Computed values

## trigonal Ir₂ZnSi₂ (space group P3̄m1)
PET-MAD-S 1.6 (machine-learned potential) results
V/N: 14.6 Å3/atom